DFT results

crystal	case	method	remark	result
clean C54 TiSi₂(001) surface	C atom (bonded to H, O and 2 C; one of 4 alike) of intact adsorbed Ti(OiPr)4, surface coverage 0.64 nm⁻²	r²SCAN ΔSCF on r²SCAN+rVV10 geometries	its lab check passed, but had no case like this; the thin slab distorts; the surface is metastable, as it has a lower form	core-level C 1s binding energy (from the Fermi level, calibrated to one measured line) 286.43 eV
Si(001)–HfO₂ interface	O atom (bonded to 3 Hf at 1.96 to 2.20 Å; 4.5 Å from the defect's centre; 2.2 Å into the amorphous HfO2 from the interface) at an O vacancy (charge 0; 2.7 Å into the amorphous HfO2 from the interface) in a stack	HSE06 ΔSCF	atoms' shifts narrowly missed their lab check; one small model of the interface	core-level O 1s binding-energy shift (relative to the same atom without the defect) 0.03 eV